DFT results

| compound | system | functional | remark | mean initial-state Ge 2p binding energy shift relative to the average in the Ge interior [eV] | minimum Ge 2p binding-energy shift in the initial-state approximation, referenced to the mean line inside the germanium [eV] | maximum initial-state Ge 2p CLS with respect to the Ge-interior average [eV] |
|---|---|---|---|---|---|---|
| GeO2 on Ge(110) | model's 20 Ge atoms bonded to three Ge and one O in the Ge in a stack | PBEsol on HSE06 geometries | atoms' shifts narrowly missed their lab check; one small model of the interface | 0.04 | -0.13 | 0.22 |